Computed values

Formula, Space group, Case, Functional, Remark, Average DOS within approximately ±0.4 eV of the Fermi level [states/eV per atom]
LaC8 (lanthanum carbide), P6/mmm, -, hybrid DFT (HSE06), -, 0.148
intermetallic Ag12InSn3, P4/mmm, "neutral Sn-site vacancy (site 1 of 2), 32-atom host supercell", vdW-DF, doubtful, 0.325
Hf2SSe7Ti2, P3m1, -, HSEsol, "doubtful: the average over energy may be far from the value at the Fermi level itself, and can even change the other way", 0.070
intermetallic Sc3IrGa5, P31m, -, TM, -, 0.366